Computed values

reaction Ta((CH3)3CNH2)N* → TaN* + (CH3)3CNH2* on N-terminated ε-TaN(10-11) | rev-vdW-DF2 | r(Ta···N) of the scissile bond in the transition structure: 3.09 Å | magnitude of the imaginary vibrational wavenumber at the saddle point, slab kept rigid: 243 cm^-1 | q_ads(TS), net Bader charge: 0.29 e | ΔZPE‡ (forward): -0.05 eV